Simulation summary

At the Boltzmann equation in the hybrid HSE06 level, Y5CuS4 [C2/m] shows a HSE06 BTE fraction of phonon thermal conductivity arising from intermode tunneling at 300 K of 1.19 % and a mean relative phonon linewidth at 300 K (BTE, HSE06) of 0.81 %.
According to r²SCAN, As₄Se₃ [#62] has a K0 of 6 GPa.